According to r2SCAN, In4AgI5 (space group R-3m, #166) has a harmonic average of the effective mass of holes over crystal directions of 0.327 mₑ, a G_Hill of 3.58 GPa, an isotropic Young's modulus in the Voigt–Reuss–Hill (VRH) scheme of 10.11 GPa, an elastic modulus C11 of 20.66 GPa and an elastic modulus C12 of 17.80 GPa.
According to r2SCAN, TiBi2CaO6 (space group R3, #146) has a harmonic average of the effective mass of holes over crystal directions of 2.578 mₑ.
According to MS-B86bl, ordered GaI0.5Br0.5 (space group C2/m, #12) has a harmonic average of the effective mass of holes over crystal directions of 0.173 mₑ.
According to r2SCAN+rVV10, AuCN (space group R3m, #160) has a harmonic average of the effective mass of holes over crystal directions of 1.321 mₑ.